Calculated properties

According to DFT (PBEsol), the (001) surface of NiCu (space group C2/m) (4.2 Å film) has a magnetic moment per atom of 0.19 μB/atom.
At the PBEsol+SOC level, the (10-10) facet of GdCd$_3$ (space group P6$_3$/mmc) (d$_{slab}$ = 11.4 Å) shows a magnetic moment per atom of 1.80 μB/atom.
At the HSE12s level, the (100) facet of ZrTaCoSi$_2$ (space group I-4m2) (d$_{slab}$ = 3.8 Å) shows a magnetic moment per atom of 0.40 μB/atom.
At the HSE12s level, HfZrIrCo (space group F-43m) (remark: not the ground state) shows a magnetic moment per atom of 0.45 μB/atom.
At the DFT (PBEsol) level, the (010) facet of GdNbO$_4$ (gadolinium niobate) (space group P2/c) (d$_{slab}$ = 10.9 Å) shows a magnetic moment per atom of 1.17 μB/atom.
At the MGGAC level, IrRhCo2 (space group I-4m2) shows a magnetic moment per atom of 1.16 μB/atom.
According to DFT (PBEsol), the (110) facet of TiMn$_2$Sb (space group Fm-3m) (d$_{slab}$ = 8.5 Å) (remark: doubtful) has a magnetic moment per atom of 0.54 μB/atom.
At the rVV10 level, VSe$_5$ (space group Cmcm) shows a magnetic moment per atom of 0.17 μB/atom.